{"formula": "KBiSeTe (11-20)", "sg": "R3m, No. 160", "case": "slab thickness = 4.4 Å", "xc": "r²SCAN+D4", "electron affinity [eV]": 2.55}
{"formula": "LiSnBr3 (11-20)", "sg": "R3c, No. 161", "case": "slab thickness = 3.6 Å", "xc": "DFT-PBEsol", "electron affinity [eV]": 3.02}